compound & space group & method & result \\
\hline
CsLi$_{2}$Cl$_{3}$ & Immm, #71 & hybrid DFT (HSE06) & lowest optical phonon frequency at Γ (imaginary shown as negative) -64.93 cm-1 \\
Al$_{2}$CuNiCo & P3m1, #156 & hybrid DFT (HSE06) & density of states within about 0.2 eV of the Fermi energy 0.372 states/eV per atom; G$_{H}$ 54.83 GPa; Young's modulus (Voigt–Reuss–Hill average) 145.9 GPa; elastic modulus C$_{11}$ 230.6 GPa; elastic modulus C$_{12}$ 118.0 GPa; elastic modulus C$_{13}$ 78.75 GPa \\